Simulation summary

Formula	Space group	System	Theory	Remark	Result	lab value
Mg2CdZnS4	P3m1	-	PBEsol	-	theoretical band gap 1.92 eV	-
ScAuGe	P63mc	under uniaxial strain of +1% in the [11-20] direction	PBEsol	-	average strain perpendicular to the loading direction -0.347 %	-
WMo2S5Te	P3m1	-0.5% biaxial strain in the (0001) plane	r2SCAN	doubtful: the gap is so narrow that the bands may be crossed or inverted	theoretical band gap 0.10 eV	-
BN	Fmm2	sheared by +3.6% between the [001] and [010] axes	LDA	-	theoretical band gap 3.28 eV	unstrained BN (phase not stated): band gap 6.4 eV (300 K, indirect)
SnPbGe2	P-4m2	-	r2SCAN	doubtful: it includes the strain energy of another functional's geometry	heat of formation 0.14 eV per atom	-
LaPdMnGe2	I-4m2	+2% biaxial strain in the (110) plane	SevenNet-0 (machine-learned potential)	without LO-TO splitting	highest-frequency Γ mode without LO–TO splitting 175 cm^-1	-
Ta5Mo3	Cmmm	-	HSE06	-	heat of formation -0.11 eV per atom	-
InSbS3	Cmc21	under uniaxial strain of +2.4% in the [010] direction	rVV10	-	frequency of the lowest Γ-point optical mode (negative values denote imaginary frequencies) 21.59 cm^-1	-
BaAg2PtSi	I4mm	-	optB86b-vdW	-	heat of formation -0.38 eV per atom	-
VW2	P-3m1	-	TASK	-	mean density of states in a window of roughly ±0.2 eV centred on EF 0.489 states/eV per atom; average Fermi velocity 6.333 10⁵ m/s	-
Y2S2Se	Immm	sheared by +2.25% between the [010] and [100] axes	GLLB-SC	-	theoretical minimum vertical band gap 3.992 eV	-
SrMnRuAs2	F222	-	PBEsol	not the ground state	volume per atom 18.8 Å³/atom	-
Zr2RuIn	P4/mmm	-	PBEsol	-	volume per atom 19.4 Å³/atom	-
PdPt3Zn4	P4/mmm	-	LDA	-	heat of formation -0.57 eV per atom	-
MgPb3Sn2S6	P3m1	-	optB88-vdW	doubtful: the gap is so narrow that the bands may be crossed or inverted	theoretical minimum vertical band gap 0.260 eV	-
Al4TeSeS2	R3m	-	PBEsol+D3(BJ)	doubtful: it includes the strain energy of another functional's geometry	heat of formation -0.63 eV per atom	-